We ran hybrid DFT (HSE06) on a fluorine–manganese defect pair (F_N–Mn_Ga) in GaN (charge +2, spin 2, about Cs symmetry, nucleus: Ga with 4 N at 1.93 to 1.95 Å, 3.25 Å from the atom with the most spin, mean of 2 alike) (remark: the isotropic part lacks core polarization) and found that its ⁶⁹Ga isotropic hyperfine coupling is 16.6 MHz and its dipolar hyperfine coupling T(⁶⁹Ga) (A∥ = A_iso + 2T) is 1.23 MHz. When tungsten on the gallium site in beta-Ga2O3 (charge +1, spin 1, on the Ga site with 6 O at a mean 2.00 Å, about C1 symmetry, nucleus: Ga with 6 O at 1.91 to 2.14 Å, 3.16 Å from the atom with the most spin) is calculated with DD-PBE0 on HSE06 geometries (remark: the isotropic part lacks core polarization), the ⁶⁹Ga isotropic hyperfine coupling is 70.9 MHz and the dipolar hyperfine coupling T(⁶⁹Ga) (A∥ = A_iso + 2T) is 1.31 MHz.